Computed values

Pt2Ga3 (No. 164) by DFT-r2SCAN -> mean absorption of a small sphere in water from 700 to 1350 nm 7.1 μm² per μm³, mean absorption of a small sphere in water from 400 to 700 nm 13.5 μm² per μm³
LiCu3O2 (No. 49) by DFT-HSE06 -> formation energy -0.86 eV per atom
NaTaO3 (sodium tantalate) (No. 160) by DFT-HSE06 -> computed band gap 3.92 eV; vs observed: NaTaO3 (phase not stated): band gap 4.0 eV (powder, NiO-loaded photocatalyst)
ordered Ga0.5Al0.5N (No. 156) by a calculation of effective masses (r²SCAN on HSE06's structure, without spin-orbit coupling) -> hole mass in the lightest direction 1.35 mₑ, hole mass in the heaviest direction 3.31 mₑ, holes' distance to the next band at their edge 0.00 eV, electrons' least distance to the next band, among the states near their edge 2.75 eV, holes' least distance to the next band, among the states near their edge 0.00 eV
Ac2Th2O6Te (No. 63) by DFT-r2SCAN -> volume 19.3 Å³ per atom
KNaB2O4 (No. 148) by DFT-r2SCAN (remark: without LO-TO splitting) -> highest zone-center phonon 1560 cm⁻¹
BaHgO2 (No. 166) by DFT-r2SCAN -> electronic permittivity 3.47
Y4Ag3Si (P4/mmm) by DFT-r2SCAN -> magnetic moment 0.00 μB per atom
ThCoH4 (No. 216), element: H by PET-OMat, harmonic (on a structure that the potential relaxed and DFT didn't) -> lowest optical phonon at Γ (negative if imaginary) by a learned potential 119 cm⁻¹, highest phonon at Γ without the LO shift by a learned potential 1936 cm⁻¹, lowest phonon among the waves that double the cell (negative if imaginary) by a learned potential -15 cm⁻¹, most imaginary phonon (negative, or 0 if there is none) by a learned potential -35 cm⁻¹, top of the phonon spectrum by a learned potential 1936 cm⁻¹
NbB2 (niobium diboride) (No. 141) by DFT-r2SCAN -> volume 9.2 Å³ per atom
VMnCo3Sn (No. 156) by DFT-r2SCAN -> density 8.65 g/cm³, energy above competing phases -10 meV/atom, cohesive energy 4.37 eV/atom, states at Fermi level 0.30 per eV per atom
NbTe (niobium monotelluride) (No. 225), wavelength: 633, thickness: 10 by PBEsol, from the optical spectrum -> plasma energy of the free electrons 5.06 eV